When monoclinic Li2Sc2Se3Te [C2] is calculated with DD-PBE0, the calculated lowest direct band-gap energy E_dir is 3.563 eV.
When monoclinic MgSn2HgS4 [P2/m] is calculated with PET-OMAD-S (machine-learned potential), the compression modulus is 65 GPa.
We ran N12-SX on Pb2AlNbO6 [Fm-3m] and found that its atomic volume is 12.0 Å^3/atom.
When tetragonal In4N3P [I-42m] is calculated with r2SCAN, the atomic volume is 17.8 Å^3/atom.
We ran GFN1-xTB (tight binding) on NbS2 [R-3m] and found that its average DOS within approximately ±0.2 eV of the Fermi level is 1.086 states/eV per atom and its average band velocity magnitude at EF is 1.945 10⁵ m/s.
When trigonal Cs3BrI2 [P-3m1] is calculated with PBEsol, the static k value is 5.6.
We ran OFR2 on rhombohedral Ta6C3N [R3] and found that its average DOS within approximately ±0.2 eV of the Fermi level is 0.458 states/eV per atom.
We ran GFN1-xTB (tight binding) on tetragonal Ag2TeI4 [I4/m] (-0.8% biaxial strain parallel to (100)) and found that its strain energy is 0.441 meV atom⁻¹ and its mean biaxial stress (tension positive) is -0.250 GPa.
When tetragonal Ni2PtMn [P4/mmm] (in the Ni2PtPd lattice) is calculated with SCAN, the total magnetic moment per atom is 1.41 μB/atom.
We ran PBEsol on hexagonal WMo2AlC2 [P63/mmc] (remark: without LO-TO splitting) and found that its maximum zone-center phonon frequency (no LO-TO splitting) is 666 1/cm.
When hexagonal Zr4InO2Se [P-6m2] is calculated with PBEsol, the average DOS within approximately ±0.2 eV of the Fermi level is 0.619 states/eV per atom, the GH is 55.53 GPa, the Hill-averaged Young's modulus is 146.8 GPa, the single-crystal elastic constant C11 is 185.7 GPa, the single-crystal elastic constant C12 is 88.11 GPa and the single-crystal elastic constant C13 is 122.2 GPa.
We ran PBEsol on triclinic Zn2SiGePAs3 [P1] (remark: doubtful) and found that its static k value is 15.4.
When Ge3SSe5 [P3m1] (on the lattice of Sn3SSe5) is calculated with HSE06, the calculated energy gap is 0.00 eV.
When Ca3PdAg2 [P4/mmm] is calculated with HSE06, the compression modulus is 41 GPa.
When tetragonal Pt2AuZn3 [P4/mmm] (P = 3 GPa) is calculated with HISS, the atomic volume is 14.5 Å^3/atom.
When AgSn2 [Fm-3m] is calculated with OFR2, the atomic volume is 24.8 Å^3/atom.